First-principles data

Q: What does DFT-r2SCAN give for ZrPdSb in Pnma (r2SCAN structure, axes b < a < c)?
A: The product of bulk resistivity and electron mean free path for current along a, with constant mean free path is 21.1 ×10⁻¹⁶ Ω m², the product of bulk resistivity and electron mean free path for current along b, with constant mean free path is 38.3 ×10⁻¹⁶ Ω m², the product of bulk resistivity and electron mean free path for current along c, with constant mean free path is 28.9 ×10⁻¹⁶ Ω m² and the resistivity × mean free path (constant MFP, based on direction-averaged conductivity) is 27.8 ×10⁻¹⁶ Ω m².

Q: What does optB88-vdW//rev-vdW-DF2 give for the reaction CH3C(O)NC* → CH2C(O)NC* + H* on Ni(111) (remark: the same calculation in rev-vdW-DF2 missed its lab check)?
A: The E_TS − E_IS, with the adsorbed reactant as initial state is 1.48 eV.

Task: estimate the optB88-vdW//r2SCAN+rVV10 result for the reaction Mo(MeCp)(CO)2(NO) → Mo(MeCp)(CO)(NO)* + CO (Mo(MeCp)(CO)2(NO) = dicarbonyl(methylcyclopentadienyl)(nitrosyl)molybdenum) at a full inhibitor layer of acetylacetone (enol) (bound by Hacac + OH* → C5H7O2* + H2O; 3.6 per nm²) on amorphous Al2O3 with 7.2×10¹⁴ OH/cm² (1.11 nm² cell) (remark: not checked against measurements; a surface atom is drawn up, over an unknown barrier; one patch of a glass that a learned potential made; the slab has a lower form).
Answer: ΔE_r for forming the adsorbed products from the non-interacting reactants 0.98 eV and net reaction energy with reactants and products at infinite separation 1.18 eV

Q: What does harmonic transition-state theory on r2SCAN+rVV10//rev-vdW-DF2 give for the reaction Ru(C2H5)Cp(CO)2* + O* → Ru(CH3CH)Cp(CO)2* + OH* on Ru(10-11) (remark: the same calculation in rev-vdW-DF2 missed its lab check on barriers)?
A: The log10(k_f/s⁻¹) at 200 °C, per site at unit coverages is -2.0, the log10(k_f/s⁻¹) at 300 °C, per site at unit coverages is 0.6, the log10(k_f/s⁻¹) at 400 °C, per site at unit coverages is 2.4 and the log10(k_rev/s⁻¹) at 300 °C, per site at unit coverages is -8.6.

Q: What does DFT-r2SCAN give for Ag impurity at the Σ5 (210)[001] symmetric tilt grain boundary in face-centered cubic Rh (substituting for Rh 1.8 Å from the boundary plane, one solute atom per 0.81 nm²) (remark: this method missed its lab check)?
A: The E_seg relative to a substitutional site in bulk Rh (negative if bound) is -0.47 eV.

Q: What does DFT-r2SCAN give for an O atom (bonded to 2 In and 2 Zn at 1.96 to 2.22 Å) in low-density a-InGaZnO4 model with ρ = 5.24 g·cm⁻³ (defect-free, quenched sample 3) (remark: such values missed their lab check; a learned potential made the glass)?
A: The ¹⁷O C_Q is 2.78 MHz and the quadrupolar asymmetry parameter η_Q is 0.86.

Task: estimate the HSE06 ΔSCF on r2SCAN+rVV10 geometries result for an F atom (bonded to Si of the surface; one of 2 alike) of reacted XeF2 (split into Xe (with no bond to the surface) and 2 × F (on Si)) on bare Si(100) p(2×2) surface with tilted dimers (coverage 0.85 per nm²) (remark: its lab check passed, but had no case like this; other products may be lower).
Answer: F 1s core-level binding energy (CLBE, from the surface's pre-adsorption vacuum level, aligned to one measured peak) 690.32 eV

Q: What does PBEsol on r2SCAN+rVV10 geometries give for perovskite BaTiO3 with 1 Ga and 1 Nb both substituting for Ti per 8 formula units (lowest arrangement found, stress-free, space group Cm, pseudocubic axes a ≤ b ≤ c) (remark: not checked against measurements)?
A: The average Born effective charge of Nb along the a axis is 8.07 e, the average Born effective charge of Nb along the b axis is 8.07 e, the average Born effective charge of Nb along the c axis is 6.63 e, the average Born effective charge of Ga along the a axis is 4.41 e, the average Born effective charge of Ga along the b axis is 4.41 e and the average Born effective charge of Ga along the c axis is 4.42 e.